When LaRh2Si2 [I4/mmm] is calculated with DFT (r2SCAN), the real part of the dielectric function at 633 nm is 1.6 and the optical dielectric constant (imaginary part, 633 nm) is 15.
When La2Pd3AgAs4 [P-4m2] is calculated with DFT (r2SCAN), the interband ε_2 at 0.5 eV is 50, the interband ε_2 at 0.75 eV is 34, the interband ε_2 at 1 eV is 29, the interband ε_2 at 1.25 eV is 19, the interband ε_2 at 1.5 eV is 12 and the interband ε_2 at 2 eV is 15.
When CaSc4Te6 [Cmcm] is calculated with r2SCAN+rVV10, the formation energy per atom is -1.47 eV atom⁻¹.
When MnCr2SbO8 [Cmmm] is calculated with r2SCAN+U, the average Bader charge of Mn is 2.05 e, the average Bader charge of Cr is 2.02 e, the average Bader charge of Sb is 3.11 e and the average Bader charge of O is -1.15 e.
When SrLa2Fe2O7 [I4mm] is calculated with r2SCAN+U shifted to the HSE06 gap, the refractive index n (λ → ∞) is 2.17, the high-frequency dielectric constant is 4.70, the n at 589 nm is 2.24, the static electronic birefringence is 0.004, the Δn at 589 nm is 0.001 and the Abbe number (ν_d) is 22.
We ran DFT (r2SCAN) on CaCoIrB2 [I-4m2] and found that its bare conduction-electron plasma energy E_p is 1.93 eV, its lowest of the three principal unscreened plasma energies is 1.47 eV, its energy of the lowest-lying plasmon is 16.96 eV, its fraction of incident sunlight absorbed by an opaque specimen is 53 %, its T_lum (film thickness 10 nm) is 40 % and its spectral width of the hyperbolic regime is 0.00 eV.
We ran r2SCAN+rVV10 on CsBiBe2Cl8 [R-3] and found that its band center ε_3p − E_VBM of occupied Cl states is -1.85 eV.
We ran hybrid DFT (HSE06) on Al2AmCmO6 [Imm2] and found that its calculated energy band gap is 2.75 eV.
When Hf2RuZn [P4/mmm] is calculated with DFT (r2SCAN), the hafnium 5d density of states at the Fermi energy per eV per hafnium atom is 0.35, the ruthenium 4d density of states at the Fermi energy per eV per ruthenium atom is 0.14 and the zinc 3d density of states at the Fermi energy per eV per zinc atom is 0.010.
When Sr3Rh2Ga9 [Immm] is calculated with DFT (r2SCAN), the formation energy per atom is -0.54 eV atom⁻¹.
We ran r2SCAN+U on TlNpO3 [P4/mbm] and found that its magnetic moment per atom is 0.00 Bohr magnetons per atom.
When Pb8MnFe2F24 [P21/c] is calculated with r2SCAN+U, the distance between the nearest iron and fluorine atoms is 1.92 Å, the distance between the nearest manganese and fluorine atoms is 2.07 Å and the distance between the nearest lead and fluorine atoms is 2.32 Å.